Within r2SCAN+rVV10, a neutral S monovacancy (site 6 of 8) in niobium tungsten vanadium sulfide NbWV2S8 [P3m1, #156] (36-atom supercell, elemental reference states) (remark: doubtful: it includes the strain energy of another functional's geometry) is found to have an E_form of 1.60 eV.
Within vdW-DF3-opt2, a (100) slab of lanthanum scandium bismuth antimonide La2Sc2BiSb [I4mm, #107] (9.0-Å-thick slab) is found to have an electron work function of 3.50 eV.
Within r²SCAN, Li incorporated on the Pt sublattice in L12 FePt3 [Pm-3m, #221] (on 1 of 24 sublattice sites) (remark: not the ground state) is found to have an energy of substitution of -0.54 eV.
Within r2SCAN+SOC, Y8CTe3S3 [R-3m, #166] is found to have a DOS near EF (about ±0.4 eV) of 0.421 states/eV per atom.